DFT results

According to DFT (r2SCAN), AlSb (+1.5% (111) biaxial strain) has an energy relative to the unstrained cell of 4.617 meV/atom and a mean in-plane stress, positive in tension of 1.790 GPa.
At the optB88-vdW level, hexagonal CsMgCl3 (-3% (0001) biaxial strain) shows an energy relative to the unstrained cell of 10.14 meV/atom and a mean in-plane stress, positive in tension of -1.845 GPa.
At the DFT (PBEsol) level, WMoO6 [Cmcm, no. 63] (-1.5% (001) biaxial strain) shows an energy relative to the unstrained cell of 7.496 meV/atom.
According to PET-OMat-S (machine-learned potential), Ba2In2O5 [Ima2] (-2% uniaxial strain along [100]) has an energy relative to the unstrained cell of 2.132 meV/atom and a uniaxial stress, positive in tension of -1.781 GPa.
At the MACE-MPA-0 (machine-learned potential) level, TiCoNi2Al2 [P3m1, no. 156] (+3% (0001) biaxial strain) shows an energy relative to the unstrained cell of 21.84 meV/atom and a mean in-plane stress, positive in tension of 8.972 GPa.
At the CHGNet 0.3.0 (machine-learned potential) level, VS2 [Pa-3, no. 205] (-1% (001) biaxial strain) shows an energy relative to the unstrained cell of 1.650 meV/atom and a mean in-plane stress, positive in tension of -2.175 GPa.
According to DFT (LDA), cubic perovskite LaAlO3 (uniaxial strain ∥ [111]: -3%) has an energy relative to the unstrained cell of 12.88 meV/atom and a uniaxial stress, positive in tension of -13.06 GPa.
According to PET-OMat-S (machine-learned potential), CdHgZn2Te4 [I-4] (+0.75% uniaxial strain along [110]) has an energy relative to the unstrained cell of 0.303 meV/atom and a uniaxial stress, positive in tension of 0.374 GPa.
At the DFT (PBE) level, cuprite-type Ag2O (uniaxial strain ∥ [110]: +1.5%) shows an energy relative to the unstrained cell of 0.060 meV/atom and a uniaxial stress, positive in tension of -0.029 GPa.
According to MACE-MPA-0 (machine-learned potential), CdSnO3 [Cm, no. 8] (+1% (100) biaxial strain) has an energy relative to the unstrained cell of 2.418 meV/atom and a mean in-plane stress, positive in tension of 2.894 GPa.
According to PET-OMAD-S (machine-learned potential), Na4SnS4 [P-421c] (+2% uniaxial strain along [110], other dimensions held) has an energy relative to the unstrained cell of 1.100 meV/atom and a uniaxial stress, positive in tension of 0.724 GPa.
According to PET-OMat-S (machine-learned potential), Ti2TaVO8 [Pmm2] (+3% shear strain between [100] and [001]) has an energy relative to the unstrained cell of 1.371 meV/atom and a shear stress of 1.053 GPa.
At the CHGNet 0.3.0 (machine-learned potential) level, TiTaNbC3 [I4mm] (-1.6% biaxial strain in the (001) plane) shows an energy relative to the unstrained cell of 7.111 meV/atom and a mean in-plane stress, positive in tension of -6.869 GPa.
According to PET-MAD-S 1.6 (machine-learned potential), Ge4Si3C [Cm, no. 8] (-3.6% (001) biaxial strain) has an energy relative to the unstrained cell of 28.54 meV/atom and a mean in-plane stress, positive in tension of -7.093 GPa.
At the PET-OMAD-S+D3(BJ) (machine-learned potential) level, Ga8N5P3 [P3m1] (+3% biaxial strain in the (0001) plane, other dimensions held) shows an energy relative to the unstrained cell of 21.27 meV/atom and a mean in-plane stress, positive in tension of 7.589 GPa.
At the PBEsol+D3 level, LiF (uniaxial strain ∥ [001]: +0.5%) shows an energy relative to the unstrained cell of 0.088 meV/atom and a uniaxial stress, positive in tension of 0.712 GPa.
According to rigid-ion Morse (force field), Mg2Zn3O5 [Cm, no. 8] (ε = +1.5% along [100], all other strain components zero) has an energy relative to the unstrained cell of 1.815 meV/atom and a uniaxial stress, positive in tension of 3.269 GPa.
According to DFT (PBE), Ge2N2O [Cmc21] (-0.8% biaxial strain in the (001) plane) has an energy relative to the unstrained cell of 1.198 meV/atom and a mean in-plane stress, positive in tension of -1.603 GPa.
According to MEAM (force field), Mn2Fe2CoNi3 [P4mm, no. 99] (+1.5% (001) biaxial strain) has an energy relative to the unstrained cell of 3.815 meV/atom and a mean in-plane stress, positive in tension of 3.375 GPa.
At the PET-MAD-S 1.6 (machine-learned potential) level, CdZn2O3 [Imm2, no. 44] (+3% (001) biaxial strain) shows an energy relative to the unstrained cell of 4.059 meV/atom and a mean in-plane stress, positive in tension of 1.540 GPa.
According to DFT (PBE), ZnBi2O6 [P4_2/mnm, no. 136] (+3% (001) biaxial strain) has an energy relative to the unstrained cell of 11.06 meV/atom and a mean in-plane stress, positive in tension of 4.506 GPa.
According to MACE-MPA-0 (machine-learned potential), InGaAl2O6 [Cm, no. 8] (uniaxial strain ∥ [100]: -2%) has an energy relative to the unstrained cell of 2.113 meV/atom and a uniaxial stress, positive in tension of -2.978 GPa.
According to DFT (LDA), GaAlNP [P3m1, no. 156] (-2% (10-10) biaxial strain) has an energy relative to the unstrained cell of 8.281 meV/atom and a mean in-plane stress, positive in tension of -4.539 GPa.
According to PET-OMat-S (machine-learned potential), C54 TiSi2 (-1% (001) biaxial strain) has an energy relative to the unstrained cell of 2.747 meV/atom and a mean in-plane stress, positive in tension of -3.113 GPa.
According to DFT (PBEsol), As2O5 [Fdd2] (-2.4% biaxial strain in the (100) plane) has an energy relative to the unstrained cell of 3.206 meV/atom and a mean in-plane stress, positive in tension of -1.161 GPa.
At the PET-OMAD-S+D3(BJ) (machine-learned potential) level, BaZn2As2 [Pnma] (-1.5% uniaxial strain along [100]) shows an energy relative to the unstrained cell of 0.925 meV/atom and a uniaxial stress, positive in tension of -0.907 GPa.
According to PBE+D3(BJ), W3MoTe8 [Pm, no. 6] ((001) biaxial strain, ε∥ = +3%, ε⊥ = 0) (remark: doubtful) has an energy relative to the unstrained cell of 25.09 meV/atom.
According to r2SCAN+rVV10, Nb3AsP2 [C2, no. 5] (+2.4% (100) biaxial strain) has an energy relative to the unstrained cell of 20.21 meV/atom and a mean in-plane stress, positive in tension of 8.013 GPa.
At the DFT (PBEsol) level, GeSi2O6 [C2, no. 5] (+1% (001) biaxial strain) shows an energy relative to the unstrained cell of 0.278 meV/atom and a mean in-plane stress, positive in tension of 0.696 GPa.
At the MACE-MPA-0 (machine-learned potential) level, Cr2GaC MAX phase (uniaxial strain ∥ [1-100]: +3%) shows an energy relative to the unstrained cell of 7.472 meV/atom and a uniaxial stress, positive in tension of 6.922 GPa.
According to PET-OMat-S+D3(BJ) (machine-learned potential), Y2Zr2O7 pyrochlore ((001) biaxial strain, ε∥ = -2.4%, ε⊥ = 0) has an energy relative to the unstrained cell of 19.86 meV/atom and a mean in-plane stress, positive in tension of -10.75 GPa.
According to DFT (PBE), BaTiO3 [Amm2] (-4.5% biaxial strain in the (010) plane, other dimensions held) has an energy relative to the unstrained cell of 62.03 meV/atom and a mean in-plane stress, positive in tension of -18.30 GPa.